Ag at the Σ11 (113)[1-10] symmetric tilt grain boundary in fcc Cu (substituting on the most compressed Cu site, one solute atom per 0.85 nm²) was studied in r²SCAN (remark: this method missed its lab check), where its segregation energy from a substitutional site in bulk Cu (negative if bound) equals 0.01 eV.
Within r²SCAN, Ta at the coincidence interface of Cu(111) with bcc Ta(110) (one solute atom per 0.78 nm², matched at 14:10 surface cells, rotated by 10.2°, Ta strained by 3.1% and -2.7%) (remark: not checked against measurements; an idealized interface, with no sites tried inside the Ta) is found to have a segregation energy from a substitutional site in bulk Cu (negative if bound) (most stable site) of -0.75 eV.